Computed values

Co2Pd (P-3m1) was studied in DFT (PBEsol), where its magnetic moment equals 1.24 μB per atom. A (100)-oriented film of Au3K2 (about 7 Å thick, with Ni for the outermost Au) was studied in DFT (PBEsol), where its workfunction equals 2.83 eV. Within DFT (r2SCAN), the (11-20) surface of MoRu (P-6m2) (8.2 Å film) is found to have a D(E) averaged from about 0.2 eV below to about 0.2 eV above EF of 0.891 states/eV per atom. A (100)-oriented film of MoSi6W2 (about 12 Å thick ({112} on the underlying tetragonal axes), with Ge for the outermost Si) was studied in DFT (PBEsol), where its D(E) averaged from about 0.2 eV below to about 0.2 eV above EF equals 0.364 states/eV per atom. Within optB88-vdW, a sheet of HfZrTaSe6 (Cm) (1 layer) (remark: doubtful: it includes the strain energy of another functional's geometry) is found to have an E_form of -1.13 eV per atom. The (11-20) surface of ZnGeN2 (R3m) (6.4 Å film) was studied in MACE-MPA-0+D3(BJ) (machine-learned potential), where its surface formation energy equals 1.44 J m-2. Ni substituting for Si in 3R-CaSi2 (R-3m) (under -1.2% of biaxial strain in the (0001) plane, 1 in 32) was studied in DFT-LDA, where its D(E) averaged from about 0.4 eV below to about 0.4 eV above EF equals 0.278 states/eV per atom. Within hybrid DFT (HSE06), the (110) surface of CuTlSe2 (I-42d) (4.1 Å film) is found to have an electron affinity of 4.47 eV.